Simulation summary

crystal	space group	case	method	remark	result
La2NiPtO6	C2/m	Cu substituting for Ni, 1 in 4	r2SCANh	not the ground state	calculated E_LUMO − E_HOMO 1.467 eV; total spin magnetic moment of the cell 7 Bohr magnetons; maximum local spin moment 1.694 Bohr magnetons
zircon-type EuCrO4	-	-	DFT-HSE06	-	maximum local spin moment 5.933 Bohr magnetons
Ti2TaZn6	P6/mmm, no. 191	Au at the Zn position (Au_{Zn}), 1 of 18 replaced	r2SCAN+SOC	doubtful: it includes the strain energy of another functional's geometry	substitutional energy -0.32 eV
TiNiZnIn	F-43m, no. 216	-	DFT-PBEsol	-	mean atomic volume 14.7 Å³/atom
LaCr2P2	I4/mmm	(101) surface, 3.6 Å film	rMS-RPBEl	-	N(E) within ~0.2 eV of EF 0.613 states/eV per atom; spin polarisation of the electronic states near the Fermi level 55.01 %; maximum local spin moment 0.485 Bohr magnetons
ScZr2Rh4Zn	R-3m	(11-20) surface, 11.2 Å film	DFT-r2SCAN	-	γ_surf 1.73 J/m2
Hf3Mn2Ir(110) surface	P4/mmm, no. 123	slab thickness = 8.9 Å	DFT-HSE06	-	N(E) within ~0.2 eV of EF 0.301 states/eV per atom; spin polarisation of the electronic states near the Fermi level -38.54 %; maximum local spin moment 3.921 Bohr magnetons
MgCu5	C2/m	-	SG4	-	N(E) within ~0.2 eV of EF 0.318 states/eV per atom
K2NbBr2I4	C2/m	-	DFT-PBEsol	-	E_f -1.19 eV/atom
Pd2Ge(100) surface	I4/mmm, no. 139	slab thickness = 13.9 Å	SevenNet-0 (machine-learned potential)	doubtful	γ_surf 1.05 J/m2
Fe2CoNi2	R-3m, no. 166	-	r2SCAN+rVV10	-	N(E) within ~0.2 eV of EF 0.824 states/eV per atom; spin polarisation of the electronic states near the Fermi level -67.31 %; maximum local spin moment 2.899 Bohr magnetons
MgCu2SiSe3Te(010) surface	Cm, no. 8	slab thickness = 16.3 Å	DFT-PBEsol	-	calculated band-gap energy 1.35 eV
KSrBr3(110) surface	Cmcm, no. 63	slab thickness = 12.6 Å	HISS+SOC	-	calculated min. direct gap 5.439 eV
GeSi3C3Sn(010) surface	Amm2, no. 38	slab thickness = 17.2 Å	DFT (LDA)	doubtful	N(E) within ~0.2 eV of EF 0.222 states/eV per atom
SrSiV2O8	P-3, no. 147	neutral O-site vacancy (v_{O}) (3-fold site), supercell size: 36 atoms	DFT-HSE06	doubtful	calculated largest spacing between adjacent energy levels near the Fermi level 2.475 eV
Ti8In2C3N3	P-3m1, no. 164	Al at the In position (Al_{In}), 25% Al-doped	rev-vdW-DF2	-	N(E) within ~0.4 eV of EF 0.348 states/eV per atom
SrNiCuZn	R3m	Li substituting for Zn, 1 in 8	vdW-DF2	-	N(E) within ~0.4 eV of EF 0.487 states/eV per atom
RbAgS3	C2/c, no. 15	-	DFT-HSE06	-	directional harmonic mean hole mass ⟨1/mh*⟩⁻¹ 2.621 m₀
Nb2Te	P4/nmm, no. 129	2D sheet, number of layers: 2	vdW-DF3-opt1	-	N(E) within ~0.2 eV of EF 0.749 states/eV per atom
Au7Ag2	P-31m, no. 162	neutral Ag-site vacancy (V_{Ag}), 27-atom supercell, Au-rich conditions	N12	doubtful: it includes the strain energy of another functional's geometry	defect formation enthalpy ΔHf 0.93 eV
Ba2AgO3	Immm, no. 71	-	HISS	-	incompressibility 91 GPa
Sr2ZrTiO6	I4/m, no. 87	-	DFT-r2SCAN	-	E_f -3.56 eV/atom
ordered Ta0.875Nb0.125N	C2, no. 5	-	DFT-PBEsol	-	calculated E_LUMO − E_HOMO 0.000 eV
Ga2Al6N7P	P3m1, no. 156	Hg at the Al position (Hg_{Al}) (site 6 of 6), 1 of 18 replaced	DFT-PBEsol	-	substitutional energy 3.92 eV
Ag3Sn	-	film, in (0001) orientation,, thickness ≈ 7 Å, Bi substituted for the outermost Sn	DFT (LDA)	doubtful	N(E) within ~0.2 eV of EF 0.324 states/eV per atom
Pd2In3	P-3m1, no. 164	Nb at the Pd position (Nb_{Pd}), 1 of 12 replaced	DFT-r2SCAN	doubtful	substitutional energy 2.47 eV
Fe5Al3	Im-3m	Pb substituting for Al, 1 in 12	AM05	-	N(E) within ~0.4 eV of EF 1.068 states/eV per atom; spin polarisation of the electronic states near the Fermi level -25.74 %; total spin magnetic moment of the cell 17.6 Bohr magnetons; maximum local spin moment 2.262 Bohr magnetons
BaSrRh6Zn4	P6/mmm, no. 191	-	BEEF-vdW	-	E_f -0.36 eV/atom
Ti3Se(100) surface	I-4, no. 82	slab thickness = 10.1 Å	DFT (LDA)	doubtful: it includes the strain energy of another functional's geometry	γ_surf 2.04 J/m2
MnPt4Ni5	P4/m, no. 83	-	DFT-PBEsol	-	polycrystalline shear wave velocity 2.535 km/s; Debye temperature ΘD from the average sound velocity 363.2 K
Hf4ZrS5Se5	Cm	Bi substituting for Se (site 5 of 5), 1 in 10	TM	-	calculated E_LUMO − E_HOMO 0.000 eV
Co2Ge3O8(110) surface	C2/m, no. 12	slab thickness = 14.7 Å	DFT-r2SCAN	-	maximum local spin moment 2.593 Bohr magnetons